r2SCAN on r2SCAN+rVV10 geometries gives a surface O atom (bonded to 2 La, and to C of the adsorbate; accepting an H bond from O; level with the adsorbate-free surface's top heavy atom) beside intact adsorbed hexafluoroacetylacetone (enol) on hydroxylated (0001) surface of hexagonal La2O3 with 10.0 OH groups per nm² (coverage 0.83 per nm²) (remark: one of several forms of this termination; the surface is metastable, as it has a lower form; a bond of the surface opens; a little less sure, as it converged slowly) a Bader charge of O with the core hole (hole charge included) of -0.76 e.
DFT-r2SCAN gives Ge on Zr's site next to Nb on Zr's site in monoclinic ZrO2 [P21/c] (charge -1) an O Bader charge (one atom, 1.1 Å from the defect center) of -1.24 e, an O Bader charge (one atom, 2.0 Å from the defect center) of -1.26 e, an O Bader charge (one atom, 2.3 Å from the defect center) of -1.30 e, an O Bader charge (one atom, 2.5 Å from the defect center) of -1.30 e, an O Bader charge (one atom, 2.9 Å from the defect center) of -1.34 e and a Zr Bader charge (one atom, 2.9 Å from the defect center) of 2.66 e.
DFT-r2SCAN predicts that the complex formed by Ca at the Al position and Zr at the Al position (Ca(Al)–Zr(Al)) in sapphire (Al2O3) (charge 0, atom: O with 2 Al at 1.84 to 1.86 Å, 1 Zr at 2.08 Å and 1 Ca at 2.36 Å, 2.1 Å from the defect) has a QTAIM atomic charge of O in the ground state of -1.54 e and a Δq_Bader(O) relative to the pristine bulk of 0.13 e.
DFT-r2SCAN gives an O atom (bonded to 1 Hf at 2.07 Å and 3 Ti at 2.09 to 2.34 Å; 2.9 Å from the defect's centre; 1.3 Å outside the electrode's outer plane that the polarization points towards) at Cl on N's site (0.9 Å into the electrode from the electrode's outer plane that the polarization points towards) in a stack of TiN(111)/orthorhombic Hf0.5Zr0.5O2/TiN(111) stack with 5.6 additional O atoms per nm² (remark: one small model of the interface; the oxide has a head-to-head domain wall) an oxygen net charge from Bader partitioning of the ground-state density of -1.40 e.
DFT-r2SCAN predicts that migration of the O interstitial in CTa2 [P-3m1, #164] (at the highest saddle for diffusion within the (001) plane, O next to 3 Ta and 1 C) has a Bader charge on O of -1.30 e and a V_Bader(O) of 9.1 Å^3.
r2SCAN on r2SCAN+rVV10 geometries gives an O atom (in C5H9O2; bonded to H and C; donating an H bond to O) of reacted acetylacetone (enol) (turned into C5H9O2 (with H from the slab, on Si)) on α-cristobalite SiO2(101) with 4.9 Si-H per nm² (coverage 0.61 per nm²) (remark: other products may be lower) an atoms-in-molecules (AIM) charge on O in the ground state of -1.22 e, a Bader charge of O with the core hole (hole charge included) of -0.75 e and a Bader electron gain ΔN of the adsorbate in response to core ionization (overestimates the transferred charge) of 0.07.
DFT-r2SCAN predicts that an O atom (bonded to 4 Al at 1.84 to 2.18 Å; 2.9 Å from the defect's centre; 5.0 Å into the amorphous Al2O3 from the electrode's outer plane) at an O vacancy (2.1 Å into the amorphous Al2O3 from the electrode's outer plane) in a stack of TiN(001)–amorphous Al2O3–TiN(001) junction with O added at an areal density of 5.2 nm⁻² (remark: one small model of the interface; the stack has a lower, rebuilt form) has an oxygen net charge from Bader partitioning of the ground-state density of -1.74 e and a change in the atom's electron count on creating its core hole, for bands within about 1 eV of the Fermi level of 0.01.
DFT-r2SCAN gives an O atom (bonded to 1 Al at 1.93 Å, 2 Hf at 2.10 to 2.16 Å and 1 Mo at 2.33 Å; bonded to the added Al; 1.6 Å into the monoclinic HfO2(010) from the electrode's outer plane) at Al on Mo's site (in the electrode's outer plane) in a stack of Mo(110)/m-HfO2(010)/Mo(110) MIM stack (remark: one small model of the interface) an oxygen net charge from Bader partitioning of the ground-state density of -1.52 e and a change in the atom's electron count on creating its core hole, for bands within about 1 eV of the Fermi level of -0.01.
DFT-r2SCAN predicts that the complex formed by Be at the Ga position and Cl at the O position (Be(Ga)–Cl(O)) in β-Ga2O3 (charge +2, on the O site with 3 Ga at 1.84 to 1.94 Å and the Ga site with 4 O at 1.84 to 1.87 Å) (remark: the ground state's spin is unsure) has an O Bader charge (one atom, 3.0 Å from the defect center) of -1.28 e, a Ga Bader charge (one atom, 3.2 Å from the defect center) of 1.96 e, an O Bader charge (one atom, 3.3 Å from the defect center) of -1.29 e, a Ga Bader charge (one atom, 3.4 Å from the defect center) of 1.94 e, an O Bader charge (one atom, 3.8 Å from the defect center) of -1.30 e and an O Bader charge (one atom, 3.9 Å from the defect center) of -1.30 e.
DFT-r2SCAN gives Ag on Zn's site next to Mg on Zn's site in wurtzite ZnO [P63mc] (charge -1) an O Bader charge (one atom, 3.8 Å from the defect center) of -1.25 e, a Zn Bader charge (one atom, 4.0 Å from the defect center) of 1.27 e, a Zn Bader charge (one atom, 4.1 Å from the defect center) of 1.26 e, a Zn Bader charge averaged over 2 atoms located 4.6 Å from the center of the defect of 1.26 e, an O Bader charge (one atom, 4.6 Å from the defect center) of -1.28 e and a Zn Bader charge averaged over 2 atoms located 4.7 Å from the center of the defect of 1.27 e.
DFT-r2SCAN predicts that the complex formed by Hf at the Y position and an O-site vacancy (Hf(Y)–V(O)) in cubic O3Y2 (charge +1, on the Y site with 6 O at 2.25 to 2.33 Å, atom: O with 1 Hf at 2.09 Å and 3 Y at 2.30 to 2.37 Å, 2.1 Å from the defect) (remark: the vacancy's electrons may be shared out unevenly) has a QTAIM atomic charge of O in the ground state of -1.43 e and a Δq_Bader(O) relative to the pristine bulk of 0.04 e.
r2SCAN on r2SCAN+rVV10 geometries predicts that an O atom (in C2H5O; bonded to C, and to Hf of the surface; accepting an H bond from O) of reacted EtOH (split into C2H5O (on Hf) and H (on O)) on clean amorphous HfO2 (coverage 0.84 per nm²) (remark: one small patch, and a learned potential made the glass; other products may be lower) has an atoms-in-molecules (AIM) charge on O in the ground state of -1.23 e, a Bader charge of O with the core hole (hole charge included) of -0.72 e and a Bader electron gain ΔN of the adsorbate in response to core ionization (overestimates the transferred charge) of 0.28.
DFT-r2SCAN predicts that Sc at the Si position (Sc(Si)) in sinoite (N2OSi2) (charge -1) has an O Bader charge (one atom, 1.9 Å from the defect center) of -1.50 e, a N Bader charge averaged over 3 atoms located 2.0 Å from the center of the defect of -2.18 e, a Si Bader charge averaged over 2 atoms located 3.0 Å from the center of the defect of 3.12 e, a Si Bader charge averaged over 3 atoms located 3.1 Å from the center of the defect of 3.12 e, a N Bader charge (one atom, 3.1 Å from the defect center) of -2.31 e and a Si Bader charge (one atom, 3.2 Å from the defect center) of 3.11 e.
r2SCAN on r2SCAN+rVV10 geometries predicts that an O atom (bonded to 3 Ta of the surface; one of 2 alike) of reacted O2 (split into 2 × O (on Ta)) on uncovered (110) face of tantalum (coverage 0.81 per nm²) (remark: other products may be lower) has an atoms-in-molecules (AIM) charge on O in the ground state of -1.23 e, a Bader charge of O with the core hole (hole charge included) of -0.80 e and a Bader electron gain ΔN of the adsorbate in response to core ionization (overestimates the transferred charge) of 0.58.
DFT-r2SCAN predicts that Al on Ge's site next to a vacancy of O in alpha-quartz GeO2 [P3121] (charge +1) has a Bader charge of one O atom 3.2 Å from the defect center (higher value of the 2 types at that distance) of -1.26 e, an O Bader charge (one atom, 3.5 Å from the defect center) of -1.26 e, a Ge Bader charge (one atom, 3.6 Å from the defect center) of 2.51 e, a Ge Bader charge (one atom, 3.9 Å from the defect center) of 2.47 e, a Ge Bader charge (one atom, 4.2 Å from the defect center) of 2.51 e and an O Bader charge (one atom, 4.3 Å from the defect center) of -1.27 e.
r2SCAN on r2SCAN+rVV10 geometries predicts that a surface O atom (bonded to Ti, and to Ti of the adsorbate; level with the adsorbate-free surface's top heavy atom; one of 2 alike) beside the adsorbed product of the step O-H* + O-TiBr3* → (O)2TiBr2* + HBr (earlier: TiBr4 binds at O-H and loses Br as HBr) on hydroxylated anatase TiO2(001) surface (4.7 terminal OH/nm²) (coverage 0.78 per nm²) (remark: the real surface's full reconstruction is left out; the product may have lower forms) has an atoms-in-molecules (AIM) charge on O in the ground state of -1.07 e, a Bader charge of O with the core hole (hole charge included) of -0.69 e and a peak-to-peak variation of the initial-state oxygen 1s shift among like atoms of 0.06 eV.
r2SCAN on r2SCAN+rVV10 geometries predicts that a surface O atom (bonded to Si, and to W of the adsorbate; 0.1 Å below the adsorbate-free surface's top heavy atom) beside the adsorbed product of the step O-H* + WF6 → O-WF5* + HF on Si0.5Ge0.5(100), with OH on each dimer's Si and H on its Ge, on alternate sides of the row (coverage 0.82 per nm²) (remark: one random arrangement of the alloy; the product may have lower forms) has an atoms-in-molecules (AIM) charge on O in the ground state of -1.27 e.
DFT-r2SCAN gives the complex formed by Ga at the Mg position and Li at the Mg position (Ga(Mg)–Li(Mg)) in B1 MgO (charge 0) an O Bader charge averaged over 2 atoms located 1.5 Å from the center of the defect of -1.57 e, an O Bader charge averaged over 2 atoms of the type with the lower signed value among 2 types 2.6 Å from the defect center of -1.66 e, an average Bader charge of 2 O atoms 2.6 Å from the defect center (higher-valued of 2 types at that distance) of -1.59 e, an O Bader charge averaged over 2 atoms of the type with the lower signed value among 2 types 3.3 Å from the defect center of -1.66 e, an average Bader charge of 2 O atoms 3.3 Å from the defect center (higher-valued of 2 types at that distance) of -1.60 e and a Mg Bader charge averaged over 3 atoms located 3.9 Å from the center of the defect of 1.67 e.
r2SCAN on r2SCAN+rVV10 geometries predicts that a surface O atom (bonded to H and Ga, and to In of the adsorbate; donating an H bond to O; level with the adsorbate-free surface's top heavy atom; one of 2 alike) beside the adsorbed product of the step O-H* + InMe3 → O-InMe2* + CH4 on (3OH + H2O)/GaN(0001) with one adsorbate on each top-layer Ga (coverage 0.95 per nm²) (remark: the slab has an unscreened polarization field; the surface is metastable, as it has a lower form; the product may have lower forms) has an atoms-in-molecules (AIM) charge on O in the ground state of -1.32 e, a Bader charge of O with the core hole (hole charge included) of -0.82 e and a peak-to-peak variation of the initial-state oxygen 1s shift among like atoms of 0.06 eV.
r2SCAN on r2SCAN+rVV10 geometries predicts that an O atom (in C2H2F3O2; bonded to C, and to Si of the surface) of reacted CF3COOH (turned into C2H2F3O2 (with H from the slab, on Si)) on Si(111) with a full monolayer of H, one bound to each top Si atom (coverage 0.87 per nm²) (remark: other products may be lower) has an atoms-in-molecules (AIM) charge on O in the ground state of -1.39 e, a Bader charge of O with the core hole (hole charge included) of -0.81 e and a Bader electron gain ΔN of the adsorbate in response to core ionization (overestimates the transferred charge) of 0.20.
DFT-r2SCAN gives the complex formed by Y at the Hf position and an O-site vacancy (Y(Hf)–V(O)) in zircon-type HfO4Si (charge +1) an O Bader charge (one atom, 4.9 Å from the defect center) of -1.47 e, an O Bader charge (one atom, 5.2 Å from the defect center) of -1.61 e and a Si Bader charge (one atom, 6.3 Å from the defect center) of 3.19 e.
DFT-r2SCAN predicts that Mg on Hf's site next to Y on Hf's site in HfZrO4 [Pc] (polar orthorhombic phase, Hf and Zr in alternate (001) planes, charge -1) has an O Bader charge (one atom, 4.1 Å from the defect center) of -1.35 e.
r2SCAN on r2SCAN+rVV10 geometries predicts that an O atom (in C2H5O; bonded to C, and to 3 Ti of the surface) of reacted EtOH (split into C2H5O (on Ti) and H (on Ti)) on uncovered (0001) face of titanium (coverage 0.84 per nm²) (remark: other products may be lower) has an atoms-in-molecules (AIM) charge on O in the ground state of -1.28 e, a Bader charge of O with the core hole (hole charge included) of -0.80 e and a Bader electron gain ΔN of the adsorbate in response to core ionization (overestimates the transferred charge) of 0.41.
DFT-r2SCAN predicts that the complex formed by Si at the In position and Zn at the In position (Si(In)–Zn(In)) in c-In2O3 (charge 0, on the In site with 6 O at 2.13 to 2.23 Å) has an O Bader charge (one atom, 1.1 Å from the defect center) of -1.51 e, an O Bader charge (one atom, 2.4 Å from the defect center) of -1.28 e, an O Bader charge (one atom, 2.5 Å from the defect center) of -1.49 e, an O Bader charge (one atom, 2.6 Å from the defect center) of -1.49 e, an O Bader charge averaged over 2 atoms located 2.7 Å from the center of the defect of -1.27 e and an O Bader charge (one atom, 3.2 Å from the defect center) of -1.27 e.